Computed values

When Sn at the Pb position (SnPb) in FeNbO6Pb2 (I4/mmm, no. 139) (1 in every 6 substituted) is calculated with DFT-PBEsol (remark: not the ground state), the density of states within about 0.4 eV of the Fermi level is 0.194 states/eV per atom, the spin polarisation near the Fermi level is 1.37 %, the net spin moment of the cell is 14.52 μB and the largest spin moment on one atom is 3.827 μB.
When the neutral Ba self-interstitial (Ba_i) in BaO6PbSn2 (Pmm2, no. 25) (pure-element reservoirs, 40-atom supercell) is calculated with DFT-r2SCAN (remark: doubtful), the formation energy is 5.54 eV.
We ran DFT-r2SCAN on a neutral missing Zn atom (VZn) in AlBa4Zn (P4/mmm, no. 123) (pure-element reservoirs, 24-atom supercell) and found that its formation energy is 0.87 eV.
When O at the N position (ON) (site 4 of 4) in N3Nb2Ta (Imm2, no. 44) (1 in every 12 substituted) is calculated with DFT-HSE06 (remark: doubtful: it includes the strain energy of another functional's geometry), the substitution energy is -0.65 eV.
We ran DFT-r2SCAN on Ni2PdSn4 (R-3m, no. 166) and found that its density of states within about 0.2 eV of the Fermi level is 0.329 states/eV per atom.
We ran DFT-r2SCAN on Ti at the W position (TiW) (next to 4 Mo and 4 W) in MoNbW2 (F-43m, no. 216) (1 in every 16 substituted) and found that its density of states within about 0.4 eV of the Fermi level is 0.508 states/eV per atom.
When a (11-20) slab of Ag2La6Zn (P-3m1, no. 164) (10.9 Å slab) is calculated with SG4, the work function is 2.81 eV.
When Ba5Mg4Sr (P4/mmm, no. 123) is calculated with vdW-DF2, the density of states within about 0.4 eV of the Fermi level is 1.119 states/eV per atom.
When a neutral In-on-Pd antisite in CaPd2In7 (I4/mmm) (30-atom cell, from the pure elements) is calculated with DFT-HSE06 (remark: doubtful: it includes the strain energy of another functional's geometry), the formation energy is 2.10 eV.
When the (010) surface of VPd11 (Cmmm) (17.4 Å film) is calculated with DFT-PBEsol, the work function is 5.09 eV.
We ran DFT-r2SCAN on Al at the Mg position (AlMg) (site 3 of 3) in Cd3Mg3S5Se (Pm, no. 6) (1 in every 6 substituted) and found that its substitution energy is 2.38 eV.
When a neutral missing Ba atom (VBa) (site 1 of 3) in Ba3CoMn2O9 (R3m, no. 160) (30-atom host supercell) is calculated with DFT-HSE06, the net spin moment of the cell is 4 μB and the largest spin moment on one atom is 2.727 μB.
When Ti at the Hf position (TiHf) in GeHfY (P4/nmm, no. 129) (1 in every 8 substituted) is calculated with AM05, the density of states within about 0.4 eV of the Fermi level is 0.840 states/eV per atom.
When a (001) film of Ce2S3 (~8 Å thick, outermost S replaced by O) is calculated with DFT-PBEsol, the work function is 3.93 eV.
When a (001) slab of AlNi4 (Imma, no. 74) (17.8 Å slab) is calculated with optPBE-vdW, the net magnetic moment is 0.14 μB/atom.
When a (001) film of InSn2 (~7 Å thick, outermost Sn replaced by Sb) is calculated with DFT-r2SCAN, the work function is 4.59 eV.
We ran rVV10 on Ir substituting for Co in CoCl3 (C2/m) (1 in 8) and found that its substitution energy is 0.64 eV.
When Hg substituting for Zn in Rh3Zn (I4/mmm) (1 in 8) is calculated with DFT-PBEsol, the substitution energy is 1.36 eV.
When a (001) slab of Au2In6Pd (Immm, no. 71) (13.7 Å slab) is calculated with SG4 (remark: doubtful: it includes the strain energy of another functional's geometry), the surface energy is 0.81 J/m2.
We ran DFT-HSE06 on the (100) surface of Pt7Sn3 (C2/m) (7.6 Å film) and found that its calculated band gap is 0.00 eV.
We ran DFT-r2SCAN on Zn substituting for Mn in BaSrMn2O5 (P4/mmm) (1 in 8) (remark: not the ground state) and found that its substitution energy is 1.31 eV.
We ran rVV10 on As substituting for Te (site 1 of 4) in HfZr2Se2Te4 (P1) (1 in 16) and found that its density of states within about 0.4 eV of the Fermi level is 0.240 states/eV per atom.
We ran HSE06+D3(BJ) on Ta at the vanadium position (Ta_V) in 1T-S2V (P-3m1, no. 164) (1 in every 9 substituted) (remark: doubtful: it includes the strain energy of another functional's geometry) and found that its substitution energy is -0.58 eV.
When a (10-10) slab of AlCaPt (P-62m, no. 189) (17.8 Å slab) is calculated with DFT-PBEsol, the surface energy is 1.12 J/m2.
We ran DFT-r2SCAN on Ir at the Ge position (IrGe) in scheelite-type GeHfO4 (with 12.5% iridium) and found that its net spin moment of the cell is 1 μB and its largest spin moment on one atom is 0.519 μB.
When AcNa2Se4Y (P2/m, no. 10) is calculated with DFT-HSE06, the calculated widest gap near the Fermi level is 2.950 eV and the calculated gap between filled and empty levels is 2.950 eV.
When Bi at the In position (BiIn) in B1 InN (1 in every 16 substituted) is calculated with DFT-PBEsol, the calculated gap between filled and empty levels is 0.000 eV.
We ran DFT-HSE06 on AlFe2Zn (I-4m2, no. 119) and found that its density of states within about 0.2 eV of the Fermi level is 0.331 states/eV per atom, its spin polarisation near the Fermi level is -50.15 % and its largest spin moment on one atom is 2.977 μB.
When Hg substituting for Zn in K2ZnGe2O6 (C2221) (1 in 4) is calculated with r2SCANh, the calculated widest gap near the Fermi level is 3.878 eV and the calculated gap between filled and empty levels is 3.878 eV.
We ran DFT-HSE06 on a neutral missing Bi atom (VBi) (site 1 of 2) in Bi2LiO6Ru (R3, no. 146) (pure-element reservoirs, 30-atom supercell) (remark: not the ground state; doubtful: it includes the strain energy of another functional's geometry) and found that its formation energy is 5.77 eV.
We ran DFT-PBEsol on PdSSe (P213, no. 198) and found that its formation energy is -0.28 eV/atom.
We ran DFT-r2SCAN on FeMgPd6 (P4/mmm, no. 123) and found that its density of states within about 0.4 eV of the Fermi level is 0.723 states/eV per atom, its spin polarisation near the Fermi level is -21.24 % and its largest spin moment on one atom is 3.467 μB.